First-principles data

r2SCAN+rVV10 run on SnI4 adsorbed on bare Cu(111), coverage 1.14 per nm², reacted: split into SnI2 (on Cu) and 2 × I (on Cu), 2 I-Sn bonds opened finished: length of the shortest adsorbate-to-surface Sn-Cu bond = 2.58 Å, length of the shortest adsorbate-to-surface I-Cu bond = 2.69 Å
optB88-vdW//rev-vdW-DF2 run on dissociation of adsorbed SiH3F into adsorbed SiH2F and H on Mo(321) (remark: not checked against measurements) finished: reaction energy for separately adsorbed reactants and products = -1.03 eV